{"compound": "hafnium carbide", "space_group": "Fm-3m, #225", "system": "Ga impurity, rich limits set by the pure elements or spontaneous vacancies, ignoring other compounds", "method": "r²SCAN", "remark": "this method missed its lab check", "equilibrium activation energy for diffusion by the C vacancy mechanism, relative to its most stable site (Hf-rich limit) [eV]": 3.27, "equilibrium activation energy for diffusion by the C vacancy mechanism, relative to its most stable site (C-rich limit) [eV]": 5.09}